Simulation summary

When Al3Sn (space group I4/mmm) is calculated with rSCAN, the density of states within about 0.4 eV of the Fermi level is 0.406 states/eV per atom.